DFT results

When monoclinic MgCo3(P2O7)2 (P2_1/c) is calculated with r²SCAN+U, the average QTAIM atomic volume of Mg is 5.7 Å³, the average QTAIM atomic volume of Co is 9.3 Å³, the average QTAIM atomic volume of P is 2.8 Å³ and the average QTAIM atomic volume of O is 13.6 Å³.
When NaMnInCl4 (P21/m) is calculated with r²SCAN+U+rVV10, the average QTAIM atomic volume of Na is 9.8 Å³, the average QTAIM atomic volume of Mn is 13.2 Å³, the average QTAIM atomic volume of In is 30.6 Å³ and the average QTAIM atomic volume of Cl is 33.4 Å³.
When orthorhombic AcCuTh2N4 (Cmcm) is calculated with r2SCAN, the average QTAIM atomic volume of Cu is 11.9 Å³, the average QTAIM atomic volume of Ac is 23.0 Å³, the average QTAIM atomic volume of Th is 18.5 Å³ and the average QTAIM atomic volume of N is 15.1 Å³.
We ran r2SCAN on tetragonal NaTl2 (I4/mmm) and found that its average QTAIM atomic volume of Na is 10.7 Å³ and its average QTAIM atomic volume of Tl is 36.6 Å³.